| formula | symmetry | system | theory | remark | result |
|---|---|---|---|---|---|
| MgCu5 | P6/mmm, no. 191 | - | DFT-HSE06 | - | density of states within about 0.4 eV of the Fermi level 0.267 states/eV per atom |
| ordered Sn0.25Ge0.375Si0.375 | Amm2, no. 38 | neutral Ge(Sn) center, 32-atom cell | DFT-r2SCAN | - | calculated gap between filled and empty levels 0.118 eV |
| YRuCu | C2/m, no. 12 | Ca(Y) center, 1 in 12 | PET-OMat-S (machine-learned potential) | - | substitution energy 0.71 eV |
| TiHg | - | (101) slab, about 14 Å thick, with Ag for the outermost Hg | DFT-PBEsol | doubtful | work function 4.31 eV |